[PBEsol] (010)-oriented Sr2Si surface [Pnma], d_slab = 5.1 Å: surface energy γ = 0.49 J/m²
[PBEsol] ZnSnO3 [R32], neutral Zn-on-Sn antisite, 40-atom supercell (remark: doubtful): calculated largest energy gap near the Fermi level = 1.098 eV; vs lab value: ZnSnO3 (phase not stated): band gap 3.5 eV (1e+20 carriers per cm³)
[PBE+D3(BJ)] Pt5S2Se8 [P-3m1], neutral Se-on-S antisite, 45-atom host supercell, chemical potentials taken from the elemental phases: formation enthalpy = 0.08 eV
[r2SCAN] (11-20)-oriented PbCdSnTe3 surface [P3m1], d_slab = 6.6 Å (remark: doubtful: the cell's symmetry or starting geometry may have kept it from a lower structure): calculated lowest direct band-gap energy E_dir = 0.678 eV